Computed values

Fe5CoPtMn (space group P4/mmm, No. 123)
functional: SevenNet-0 (machine-learned potential)
volume per atom: 12.3 Å^3/atom

WZrSe4 (space group P-6m2)
functional: optB88-vdW
volume per atom: 23.6 Å^3/atom

SrMnIn2 (space group I4/mmm, No. 139)
functional: MACE-MPA-0 (machine-learned potential)
remark: not the ground state
volume per atom: 26.8 Å^3/atom

CuAu-I ordered Ga0.5In0.5As, +0.5% biaxial strain in the (001) plane
functional: PET-OMat-S (machine-learned potential)
volume per atom: 26.8 Å^3/atom

WNbS2Se2 (space group P3m1, No. 156), +0.8% biaxial strain in the (0001) plane
functional: PBE+D3(BJ)
volume per atom: 19.5 Å^3/atom

Fe2CoPd (space group P4/mmm), -3.6% uniaxial strain along [001]
functional: SevenNet-l3i5 (machine-learned potential)
remark: doubtful: it relaxed to a cell whose proportions differ from the given one's by over 8%
volume per atom: 12.7 Å^3/atom

PbSnBi2 (space group R3m, No. 160), at 4 GPa
functional: PET-OMat-S (machine-learned potential)
volume per atom: 30.8 Å^3/atom

PbBi (space group R-3m, No. 166)
functional: PET-MAD-S 1.6 (machine-learned potential)
volume per atom: 31.8 Å^3/atom